Computed values

Within HSE06 on r2SCAN geometries, an In atom (bonded to 5 O; 2.96 Å from the defect) at interstitial H (charge -1; as a hydroxyl; nearest metals Zn at 2.4 Å, In at 2.5 Å, Zn at 2.8 Å, Zn at 2.8 Å and Zn at 2.9 Å) in a-In-Zn-O (cation ratio In:Zn = 2:1) (remark: such values missed their lab check, which had only other elements; a learned potential made the glass; it may ionize in a larger cell; metals trap two of the electrons, and in HSE06 such forms are almost never as stable as charge +1; includes a lasting rearrangement of the glass) is found to have a QCC C_Q for In-115 of -136 MHz.
An In atom (bonded to 5 O; 3.75 Å from the defect) at an O vacancy with one H 3.6 Å away (charge -1; as H on metal; the missing O was bonded to 1 In, 2 Ga and 1 Zn; the metals nearest to the vacant site are Ga at 1.3 Å, In at 1.7 Å, Zn at 2.7 Å, Ga at 3.1 Å and Zn at 3.3 Å) in amorphous multicomponent oxide with In, Ga and Zn cations in a mole ratio of 2:1:3 was studied in r2SCAN (remark: such values missed their lab check, which had only other elements; a learned potential made the glass; metals trap two of the electrons, and in HSE06 such forms are almost never as stable as charge +1), where its QCC C_Q for In-115 equals -168 MHz and its quadrupolar asymmetry equals 0.83.
An In atom (bonded to 5 O and 1 H; to 6 O without the defect; 2.28 Å from the defect) at an O vacancy holding one H (charge -1; as H on metal; the missing O was bonded to 2 In and 2 Ga; nearest metals In at 1.9 Å, Ga at 1.9 Å, Ga at 2.1 Å, In at 2.6 Å and Ga at 3.5 Å) in a-In-Ga-O (cation ratio In:Ga = 2:1) was studied in LAK on r2SCAN geometries (remark: such values missed their lab check, which had only other elements; a learned potential made the glass; metals trap two of the electrons, and in HSE06 such forms are almost never as stable as charge +1), where its QCC C_Q for In-115 equals -222 MHz.
Within HSE06 on r2SCAN geometries, an In atom (bonded to 6 O; 3.87 Å from the defect) at an O vacancy (charge +2; the missing O was bonded to 3 In; nearest metals In at 1.9 Å, In at 2.0 Å, In at 2.2 Å, In at 3.7 Å and In at 3.9 Å) in a-In-Zn-O (cation ratio In:Zn = 5:1) (remark: such values missed their lab check, which had only other elements; a learned potential made the glass) is found to have a QCC C_Q for In-115 of -275 MHz.
An In atom (bonded to 5 O; 3.08 Å from the defect) at interstitial H (charge -1; as H on metal; nearest metals In at 1.8 Å, In at 2.0 Å, In at 2.9 Å, In at 3.1 Å and In at 3.1 Å) in am-In2O3 was studied in HSE06 on r2SCAN geometries (remark: such values missed their lab check, which had only other elements; a learned potential made the glass; usually not the lowest form at this charge; includes a lasting rearrangement of the glass), where its QCC C_Q for In-115 equals 288 MHz.
Within r2SCAN, an In atom (bonded to 6 O; 2.42 Å from the defect) at interstitial H (charge -1; as a hydroxyl; nearest metals In at 2.4 Å, Ga at 2.5 Å, In at 2.8 Å, In at 2.8 Å and In at 3.2 Å) in amorphous multicomponent oxide with In, Ga and Zn cations in a mole ratio of 2:1:1 (remark: such values missed their lab check, which had only other elements; a learned potential made the glass; it may ionize in a larger cell; metals trap two of the electrons, and in HSE06 such forms are almost never as stable as charge +1; includes a lasting rearrangement of the glass) is found to have a QCC C_Q for In-115 of 174 MHz and a quadrupolar asymmetry of 0.62.
An In atom (with a share of the trapped electrons; neighbours O at 2.10, 2.12 and 2.21 Å; nearest metal Ga at 2.85 Å; 1.4 Å from the defect) at an O vacancy (charge 0; the missing O was bonded to 1 In and 2 Ga; nearest metals In at 1.4 Å, Ga at 1.8 Å, Ga at 2.3 Å, In at 3.5 Å and In at 3.5 Å) in amorphous multicomponent oxide with In, Ga and Zn cations in a mole ratio of 3:1:1 was studied in LAK on r2SCAN geometries (remark: such values missed their lab check, which had only other elements; a learned potential made the glass; it may ionize in a larger cell), where its QCC C_Q for In-115 equals -195 MHz and its quadrupolar asymmetry equals 0.79.
Within r2SCAN, an In atom (bonded to 4 O; to 5 O without the defect; 2.48 Å from the defect) at an O vacancy (charge +2; the missing O was bonded to 3 In and 1 Ga; nearest metals In at 2.4 Å, In at 2.5 Å, Ga at 2.6 Å, In at 2.8 Å and Zn at 3.4 Å) in amorphous multicomponent oxide with In, Ga and Zn cations in a mole ratio of 5:1:6 (remark: such values missed their lab check, which had only other elements; a learned potential made the glass) is found to have a QCC C_Q for In-115 of -214 MHz and a quadrupolar asymmetry of 0.07.
An In atom (bonded to 6 O; 3.01 Å from the defect) at interstitial H (charge -1; as H on metal; nearest metals In at 1.8 Å, In at 2.6 Å, In at 2.9 Å, In at 3.0 Å and In at 3.1 Å) in amorphous multicomponent oxide with In, Ga and Zn cations in a mole ratio of 10:1:1 was studied in HSE06 on r2SCAN geometries (remark: such values missed their lab check, which had only other elements; a learned potential made the glass; the structure isn't a minimum in HSE06; usually not the lowest form at this charge), where its QCC C_Q for In-115 equals 233 MHz.
An In atom (bonded to 6 O; 3.88 Å from the defect) at an O vacancy (charge +2; the missing O was bonded to 1 In and 2 Ga; nearest metals Ga at 2.1 Å, In at 2.1 Å, Ga at 2.2 Å, Ga at 2.6 Å and Ga at 3.4 Å) in a-In-Ga-O (cation ratio In:Ga = 1:2) was studied in LAK on r2SCAN geometries (remark: such values missed their lab check, which had only other elements; a learned potential made the glass), where its QCC C_Q for In-115 equals 102 MHz.
Within r2SCAN with semicore states, an In atom (bonded to 6 O at 2.03 to 2.52 Å) in amorphous In-Ga oxide (In:Ga = 3:1) (defect-free, quenched sample 8) (remark: such values missed their lab check, which had only other elements; a learned potential made the glass) is found to have a QCC C_Q for In-115 of -389 MHz.
An In atom (bonded to 5 O; to 6 O without the defect; 2.65 Å from the defect) at interstitial H (charge +1; as a hydroxyl; nearest metals Ga at 2.3 Å, In at 2.7 Å, In at 2.7 Å, In at 2.9 Å and In at 2.9 Å) in amorphous multicomponent oxide with In, Ga and Zn cations in a mole ratio of 3:1:2 was studied in r2SCAN (remark: such values missed their lab check, which had only other elements; a learned potential made the glass; includes a lasting rearrangement of the glass), where its QCC C_Q for In-115 equals 290 MHz and its quadrupolar asymmetry equals 0.39.
An In atom (bonded to 6 O; 3.95 Å from the defect) at an O vacancy holding one H (charge +1; as H on metal; the missing O was bonded to 1 In and 3 Zn; nearest metals Zn at 1.9 Å, Zn at 2.3 Å, Zn at 2.5 Å, In at 2.8 Å and Zn at 3.8 Å) in amorphous multicomponent oxide with In, Ga and Zn cations in a mole ratio of 2:1:2 was studied in HSE06 on r2SCAN geometries (remark: such values missed their lab check, which had only other elements; a learned potential made the glass), where its QCC C_Q for In-115 equals 133 MHz.
An In atom (bonded to 6 O; to 5 O without the defect; 3.97 Å from the defect) at an O vacancy (charge 0; the missing O was bonded to 1 In and 2 Ga; nearest metals Ga at 1.5 Å, Ga at 1.7 Å, In at 2.7 Å, Ga at 3.3 Å and Zn at 3.6 Å) in amorphous multicomponent oxide with In, Ga and Zn cations in a mole ratio of 3:2:1 was studied in HSE06 on r2SCAN geometries (remark: such values missed their lab check, which had only other elements; a learned potential made the glass), where its QCC C_Q for In-115 equals 242 MHz.
Within LAK on r2SCAN geometries, an In atom (bonded to 3 O and 1 H; to 4 O without the defect; 1.87 Å from the defect) at an O vacancy with one H 4.3 Å away (charge +1; as H on metal; the missing O was bonded to 2 In and 1 Ga; the metals nearest to the vacant site are Ga at 1.9 Å, In at 2.4 Å, In at 2.9 Å, Zn at 3.3 Å and Zn at 4.0 Å) in underdense amorphous InGaZnO4 of density 4.75 g/cm³ (remark: such values missed their lab check, which had only other elements; a learned potential made the glass) is found to have a QCC C_Q for In-115 of 321 MHz.
An In atom (bonded to 6 O at 2.09 to 2.22 Å) in amorphous multicomponent oxide with In, Ga and Zn cations in a mole ratio of 1:2:1 (defect-free, melt-quenched sample 5) was studied in r2SCAN with semicore states (remark: such values missed their lab check, which had only other elements; a learned potential made the glass), where its QCC C_Q for In-115 equals -137 MHz.